formula & theory & remark & result \\
\hline
the reaction cyclo[CCCH(O)CHCH]* → CHCHCCCHO* on Mo(321) & optB88-vdW//rev-vdW-DF2 & the same calculation in rev-vdW-DF2 missed its lab check & activation barrier from the adsorbed reactant 0.43 eV \\
reaction Ru(C2H5)Cp(CO)2* → Ru(C2H5)Cp(CO)* + CO* on Ru(10-11) & r2SCAN+rVV10//rev-vdW-DF2 & the same calculation in rev-vdW-DF2 missed its lab check; the saddle is mainly another motion than the bond's breaking & activation barrier from the adsorbed reactant 0.19 eV; energy of the transition state relative to the gas-phase reactant -3.71 eV \\